Simulation summary

According to r²SCAN+D3(BJ), SeO2 (selenious anhydride) (No. 141) has an energy relative to the P1 structure of 483.2 meV/atom. According to DFT-LDA, low cristobalite (silicon(IV) oxide) (remark: doubtful: it includes the strain energy of another functional's geometry) has an energy relative to the P1 structure of -43.88 meV/atom.